First-principles data

SOGGA run on monoclinic ordered Mn2Co4AlSn0.5Si0.5 (space group C2/m) (remark: doubtful: it includes the strain energy of another functional's geometry) finished: energy of mixing from Mn2Co4AlSn and Mn2Co4AlSi in the R-3m structure = 3.671 meV/atom